Computed values

Within rev-vdW-DF2, RhCl(CO)₂(a) → RhCl(CO)(a) + CO(a) on hydrogen-precovered rhodium (111) at 6.0 H nm⁻² (A = 1.01 nm²) (remark: the saddle has no imaginary mode on a rigid slab; the saddle is mainly another motion than the bond's breaking) is found to have a transition-state Rh–C bond length for the bond being broken of 2.13 Å, a net Bader charge of the adsorbate at the transition state of -0.57 e and a change in forward activation energy on including zero-point energy of -0.03 eV.
Within rev-vdW-DF2, the reaction Rh(C2H5)F2* → RhF2* + C2H5* on Al/Rh-terminated RhAl(110) is found to have a transition-state Rh–C bond length for the bond being broken of 2.23 Å, a rigid-slab imaginary frequency at the first-order saddle point, given as a positive number of 160 cm^-1, a net Bader charge of the adsorbate at the transition state of -1.62 e and a change in forward activation energy on including zero-point energy of -0.05 eV.